DFT results

Ga₂Mn₂SiY₂ in No. 12
functional: hybrid DFT (HSE06)
density of states within about 0.2 eV of the Fermi level: 0.409 states/eV per atom

As2SSe2 in R-3m, +2.4% uniaxial strain along [11-20], other dimensions held
functional: vdW-DF-C09
calculated smallest direct gap: 0.474 eV